TiF2* + H* → TiF* + HF* reaction on the (131) facet of C54-phase TiSi2 (Si/Ti-terminated, a < b < c) by harmonic transition-state theory on r2SCAN+rVV10//rev-vdW-DF2 (remark: the same calculation in rev-vdW-DF2 missed its lab check on barriers) -> log10 of the site-normalized forward rate constant in s⁻¹ at unit coverages, 200 °C -15.9, log10 of the site-normalized forward rate constant in s⁻¹ at unit coverages, 300 °C -10.7, log10 of the site-normalized forward rate constant in s⁻¹ at unit coverages, 400 °C -7.1, common logarithm of the rate constant of the back reaction in s⁻¹ per site, at 300 °C and unit coverages 9.8
reaction NbI5* → NbI4* + I* on Si-terminated NbSi2(10-12) precovered with 5.2 I per nm², in-plane cell area 1.53 nm² by rev-vdW-DF2 (remark: this method missed its lab check on clean surfaces' barriers; it may split as it lands; only an estimate, as no saddle converged) -> ETS − EIS, with the adsorbed reactant as initial state 0.09 eV
Rh (Fm-3m), randomly distributed Ir_Rh substitutional defects, N_defects/N_sites = 5.8/100 by r2SCAN on PBEsol geometries -> Fermi-level DOS per atom 1.1 states/(eV atom)
gaseous SiH2(nPr), name: dihydrido(propyl)silicon by binary-encounter-Bethe (BEB) theory on G0W0 levels//ωB97X-D3(BJ) (remark: not checked against measurements) -> electron energy E_max at peak ionization cross section 66 eV